At the GW (G0W0@HSE06) level, tetragonal Mg2AgAlTe4 in I-42m ((100)-plane biaxial strain: -1.5%, cell clamped out of plane) shows a calculated band gap of 3.28 eV.

At the PBEsol+DMFT level, tetragonal Co2RhAl in P4/mmm shows a calculated band gap of 0.00 eV.

According to HSE, PrSCl in P4/nmm (+2.4% shear strain between [110] and [001]) has a calculated band gap of 1.70 eV.

At the OFR2 level, orthorhombic ScCuAlSn in Pmmm shows a calculated band gap of 0.00 eV.

According to GGA-PBEsol, tetragonal Li2CuAsS4 in I-42m has a calculated band gap of 0.89 eV.

According to SCAN+rVV10, tetragonal NbIr2Co in P4/mmm has a calculated band gap of 0.00 eV.

According to HSE, CaMoSe4 in I41/a has a calculated band gap of 0.73 eV.

According to DD-PBE0, Na4WO5 in I4 has a calculated band gap of 6.88 eV.

According to HSE, orthorhombic Li2AgTaSe2S2 in Fmm2 has a calculated band gap of 2.27 eV.

At the RS-DDH level, cubic Sr3GeO5 in P-43m shows a calculated band gap of 4.85 eV.

According to rev-vdW-DF2, trigonal TiSTe in P3m1 (in the HfSTe lattice) (remark: doubtful: the gap is so narrow that the bands may be crossed or inverted) has a calculated band gap of 0.07 eV.

At the PBEsol+DMFT level, tetragonal IrMn in P4/mmm shows a calculated band gap of 0.00 eV.

According to TM, orthorhombic In4B3P7 in Imm2 has a calculated band gap of 0.46 eV.

At the HSE level, monoclinic Pb2SnHgS4 in P2/m (in the Pb2SnHgSe4 lattice) shows a calculated band gap of 0.00 eV.

At the GGA-PBEsol level, tetragonal ZnCrSi4O10 in P4/ncc shows a calculated band gap of 1.59 eV.

At the HSE level, monoclinic CdPbHg6Se8 in Pm shows a calculated band gap of 0.54 eV.